First-principles data

- a-InGaZnO₄ at a low density of 5.24 g/cm³, O atom (of a hydroxyl; neighbours Ga at 1.96 Å (which has 4 O), Zn at 2.04 Å (5 O), In at 2.52 Å (6 O); H at 0.984 Å; 0.98 Å from the defect) at interstitial H (charge +1; as a hydroxyl; nearest metals Ga at 2.4 Å, Zn at 2.5 Å, In at 2.9 Å, Zn at 2.9 Å and Zn at 3.0 Å): LAK on r2SCAN geometries (remark: such values missed their lab check; a learned potential made the glass; includes a lasting rearrangement of the glass) ¹⁷O quadrupolar coupling constant C_Q -5.43 MHz, EFG asymmetry parameter η 0.62